Calculated properties

DFT (r2SCAN) predicts that germanium [Fd-3m] (under hydrostatic tension) has a smallest germanium–germanium separation at maximum stress between atoms that were neighbours at zero strain of 2.85 Å and a largest separation of initially neighboring germanium atoms at the highest stress reached of 2.85 Å.